First-principles data

Q: What does PBEsol give for IrBe3 (#139)?
A: The magnetization M is 0.00 Bohr magnetons per atom.